First-principles data

compound & space group & case & method & remark & surface formation energy [J m⁻²] \\
\hline
Na4 Se4 Sn1 & P-42$_1$c & (001) surface plane, 7.3 Å slab & DFT (r2SCAN) & - & 0.36 \\
Hf3AuCu2Zn3 & P-62m & (10-10) surface, 6.0 Å film & hybrid DFT (HSE06) & doubtful: it includes the strain energy of another functional's geometry & 2.27 \\
In2S3 & P21/m & (010) surface, 13.6 Å film & HISS & doubtful: it includes the strain energy of another functional's geometry & 0.37 \\
Ca1 Ge1 Pt2 Si1 & P4/nmm & (100) surface plane, 12.7 Å slab & vdW-DF3-opt2 & doubtful: it includes the strain energy of another functional's geometry & 1.04 \\
Al1 Ga3 Zr3 & C2/m & (100) surface plane, 9.7 Å slab & MS-B86bl & doubtful: it includes the strain energy of another functional's geometry & 1.65 \\
Mo1 Ti4 & P2$_1$/m & (010) surface plane, 4.4 Å slab & BEEF-vdW & doubtful: it includes the strain energy of another functional's geometry & 1.85 \\
Ba1 Cu1 Si1 & P4/nmm & (100) surface plane, 4.2 Å slab & DFT (PBEsol) & - & 0.82 \\
FeNi2 & P-62m & (10-10) surface, 17.6 Å film & HSE12 & doubtful: it includes the strain energy of another functional's geometry & 1.43 \\
PbO (lead monoxide) & P2$_1$2$_1$2$_1$ & (001) surface plane, 13.0 Å slab & DFT (LDA) & doubtful: it includes the strain energy of another functional's geometry & 0.28 \\
F3 K1 Li2 & I4/mmm & (100) surface plane, 9.4 Å slab & N12-SX & doubtful: it includes the strain energy of another functional's geometry & 0.46 \\
Mo3 V4 & R-3m & (0001) surface plane, 18.6 Å slab & DFT (r2SCAN) & - & 3.15 \\
Co1 Fe3 Mn1 & Cm & (010) surface plane, 3.9 Å slab & MACE-MPA-0 (machine-learned potential) & - & 2.22 \\
Al3 Sc2 Zn1 & P6$_3$/mmc & (10-10) surface plane, 4.6 Å slab & hybrid DFT (HSE06) & doubtful: it includes the strain energy of another functional's geometry & 1.38 \\
Cr1 Mo8 W2 & C2/m & (100) surface plane, 22.9 Å slab & hybrid DFT (HSE06) & doubtful: it includes the strain energy of another functional's geometry & 3.90 \\
MgSeO4 & I-4 & (100) surface, 10.8 Å film & DFT (LDA) & - & 0.43 \\
Ba1 Bi1 Li1 & P6$_3$/mmc & (11-20) surface plane, 7.5 Å slab & SevenNet-0 (machine-learned potential) & - & 0.50 \\
Hg1 S2 Sn1 & P-1 & (010) surface plane, 10.4 Å slab & r2SCAN-L & doubtful: it includes the strain energy of another functional's geometry & 0.28 \\
Cu6 Ni1 Pt1 & C2/m & (010) surface plane, 7.3 Å slab & DFT (PBEsol) & - & 1.98 \\
RhCu5 & Cmmm & (100) surface, 7.3 Å film & HISS & doubtful: it includes the strain energy of another functional's geometry & 1.59 \\
TiTe (titanium(II) telluride) & Pnma & (100) surface plane, 10.1 Å slab & PET-MAD-S 1.6 (machine-learned potential) & - & 1.39 \\
Y5PdCu4 & P4/mmm & (110) surface, 9.7 Å film & PET-OMat-S (machine-learned potential) & - & 0.86 \\
Mo1 Ta3 & I4/mmm & (100) surface plane, 11.5 Å slab & DFT (LDA) & doubtful: it includes the strain energy of another functional's geometry & 2.99 \\
As2 Rh2 Y1 & P4/nmm & (100) surface plane, 4.2 Å slab & DFT (r2SCAN) & - & 1.06 \\
Cu1 Ni1 Rh1 Zn1 & F-43m & (110) surface plane, 6.1 Å slab & r2SCAN+rVV10 & - & 2.13 \\